DFT results

With r²SCAN, we obtain for RhSi in Pnma (r2SCAN structure, axes b < a < c) a Fermi velocity averaged over the Fermi surface of 3.72 ×10⁵ m/s. With HSE06, we obtain for CaPdIn in Pnma (r2SCAN cell and atomic positions, with c > a > b) a Fermi velocity averaged over the Fermi surface of 7.47 ×10⁵ m/s. With LAK, we obtain for LuNiBC in P4/nmm (structure optimized with r2SCAN) a Fermi velocity averaged over the Fermi surface of 6.00 ×10⁵ m/s. With HSE06, we obtain for YAlSi in Cmcm (r2SCAN-optimized geometry with lattice parameters a < c < b) a Fermi velocity averaged over the Fermi surface of 8.33 ×10⁵ m/s. Calculations on ZrRuP in Pnma (r2SCAN structure, axes b < a < c) with r2SCAN + SOC yield a Fermi velocity averaged over the Fermi surface of 3.02 ×10⁵ m/s. Calculations on θ-tantalum(III) nitride in P-6m2 (structure optimized with r2SCAN) with r²SCAN (remark: its Fermi surface is small, so slight doping could change this greatly) yield a Fermi velocity averaged over the Fermi surface of 4.46 ×10⁵ m/s. Calculations on HfIr3B4 in P63/m (r2SCAN structure) with LAK yield a Fermi velocity averaged over the Fermi surface of 3.70 ×10⁵ m/s. With r2SCAN + SOC, we obtain for dimolybdenum nitride (Mo2N) in I41/amd (structure optimized with r2SCAN) (remark: the lattice has imaginary phonons at 295 K in one or more functionals) a Fermi velocity averaged over the Fermi surface of 4.50 ×10⁵ m/s. Calculations on ScAu4 in I4/m (structure optimized with r2SCAN) with r²SCAN yield a Fermi velocity averaged over the Fermi surface of 7.67 ×10⁵ m/s. With LAK, we obtain for MgAl2Si2 in P-3m1 (structure optimized with r2SCAN) a Fermi velocity averaged over the Fermi surface of 4.23 ×10⁵ m/s. Calculations on Heusler Au2ZrIn in Fm-3m (r2SCAN structure) with r²SCAN yield a Fermi velocity averaged over the Fermi surface of 8.38 ×10⁵ m/s. Calculations on Zr5Ni4Al in P4/m (structure optimized with r2SCAN) with r2SCAN + SOC yield a Fermi velocity averaged over the Fermi surface of 2.93 ×10⁵ m/s.